First-principles data

GGA-PBE predicts that NaLiPNbS₆ [R3, #146] has a hole eff. mass (directional harmonic avg.) of 1.339 m₀. GGA-PBE gives a neutral silicon vacancy defect in ZrCo₂Si₂ [I4/mmm, #139] (25-atom host supercell) a DOS near EF (about ±0.4 eV) of 0.717 states/eV per atom. r²SCAN gives a two-dimensional (2D) nanosheet of 6R-tantalum disulfide (4 ML) a DOS near EF (about ±0.2 eV) of 0.552 states/eV per atom. GGA-PBEsol predicts that PtNiSiGe [P4mm] has a volume per atom of 13.6 Å³/atom.